DFT results

La2CuSi2 (space group C2/m) was studied in PET-OMAD-S (machine-learned potential), where its isotropic shear modulus μ (Hill approximation) equals 52.51 GPa, its modulus of elasticity (Hill average) equals 127.5 GPa, its Poisson's ratio (Voigt–Reuss–Hill average) equals 0.214, its polycrystalline longitudinal sound velocity equals 4.866 km/s, its aggregate shear-wave velocity V_S equals 2.934 km/s and its Debye temperature from elastic wave velocities equals 346.6 K.
Within PET-MAD-S 1.6 (machine-learned potential), MgLa2Pt2Al3 (space group Cm) is found to have an isotropic shear modulus μ (Hill approximation) of 31.05 GPa, a modulus of elasticity (Hill average) of 82.26 GPa, a Poisson's ratio (Voigt–Reuss–Hill average) of 0.325, a polycrystalline longitudinal sound velocity of 4.028 km/s, an aggregate shear-wave velocity V_S of 2.053 km/s and a Debye temperature from elastic wave velocities of 245.2 K.
Within SevenNet-l3i5 (machine-learned potential), InGa2As2Sb (space group I-4m2) is found to have an isotropic shear modulus μ (Hill approximation) of 22.05 GPa, a modulus of elasticity (Hill average) of 57.08 GPa, a c11 of 78.65 GPa, a c12 of 25.06 GPa, a c13 of 35.08 GPa and a c33 of 69.27 GPa.
Within PET-MAD-S 1.6+D3(BJ) (machine-learned potential), Ga3Al5Sb8 (space group R3m) is found to have an isotropic shear modulus μ (Hill approximation) of 26.87 GPa, a modulus of elasticity (Hill average) of 68.77 GPa, a c11 of 93.40 GPa, a c12 of 33.82 GPa, a c13 of 28.31 GPa and a c33 of 100.4 GPa.